First-principles data

Hg4Fe2In3Cr3O16 (space group R-3m) / r²SCAN+U / magnetic moment 0.00 μB per atom